First-principles data

We ran r2SCANh on Ca2TiO4 [Pnma] and found that its enthalpy of formation is -3.40 eV/atom.
When monoclinic KAgF4 [C2/m] is calculated with DFT-r2SCAN, the enthalpy of formation is -1.91 eV/atom.
We ran DFT-r2SCAN on rhombohedral MnIr5Zn3Sn [R3m] and found that its enthalpy of formation is -0.26 eV/atom.
We ran DFT-PBE on 1T-TaSe2 [P-3m1] and found that its enthalpy of formation is -0.80 eV/atom.
We ran r2SCAN+rVV10 on tetragonal YScSbF [I4/mmm] and found that its enthalpy of formation is -2.09 eV/atom.
When orthorhombic CaHfO3 [Pnma] is calculated with r2SCAN+rVV10, the enthalpy of formation is -3.57 eV/atom. As measured, it has a formation enthalpy of -433 kcal/mol (298 K).
When rhombohedral LuZrNi2Sn2 [R3m] is calculated with DFT-r2SCAN, the enthalpy of formation is -0.68 eV/atom.
We ran DFT-r2SCAN on Ba3Ni2F10 [Amm2] and found that its enthalpy of formation is -3.39 eV/atom.